DFT results

formula  symmetry  system  method  mean nearest-neighbor separation [Å]  height difference between the highest and lowest nuclei in the film [Å]  separation of the closest pair of atoms [Å]
1T-NiTe2  P-3m1  (10-10) surface, 16.6 Å film  DFT-PBEsol  2.519  15.19  2.491